Simulation summary

AuIrO4 (#166) by DFT-r2SCAN → E_f -0.48 eV atom⁻¹
CZGeS (#7) by DFT-r2SCAN → modulus of rigidity 37 GPa, modulus of elasticity 97 GPa
Fe2CoSb3 (P63/mmc) by DFT-r2SCAN → E_f 0.04 eV atom⁻¹
LiAgAl2S4 (Pc) by r2SCANh → mean atomic volume 20.6 Å³ per atom
MgCr2ZrTe5 (C2/m) by r2SCAN+rVV10 → E_f -0.71 eV atom⁻¹
ZrMoO5 (P21/c) by DFT-r2SCAN → density ρ 4.93 g/cm³, energy above the lowest-energy combination of other phases 14 meV per atom, cohesive energy of the solid 6.43 eV atom⁻¹
YAg2O4 (#15) by DFT-HSE06 → theoretical bandgap 1.62 eV
Ni2Pd7Sb(101) slab (#129) by DFT-r2SCAN → surface energy σ 1.57 J m-2
BaFeSn (#2) by DFT-r2SCAN (remark: the magnetic order is undecided) → total magnetic moment per atom 0.91 μ_B/atom
Cu4(SO4)Se (#82) by r2SCAN+rVV10 → E_f -0.67 eV atom⁻¹
zirconium oxide sulfide(10-12) slab (#189) by DFT-r2SCAN → surface energy σ 0.11 J m-2
Fe4CoB3 (#140) by DFT-r2SCAN → total magnetic moment per atom 1.36 μ_B/atom